Relaxed structures from a DFT study of the gas-phase ligand exchange WBr5 + SiH2I2 → WBr4I + SiH2BrI

They can include metastable forms and fragments. Learned potentials proposed many of the starting structures.

The reactants' complex (5 Br, 2 H, 2 I, 1 Si and 1 W atoms, doublet), relaxed in ωB97X-D3(BJ):
11
pbc="F F F"
W 1.835 0.247 0.009
Br 1.133 -1.438 -1.616
Br 0.195 1.798 -0.975
Br 3.77 0.953 -1.114
Br 2.815 -1.484 1.421
Br 1.91 1.755 1.926
I -4.195 -1.569 0.507
Si -2.337 -0.184 -0.142
H -1.878 -0.547 -1.49
H -2.704 1.227 0.047
I -0.544 -0.759 1.426
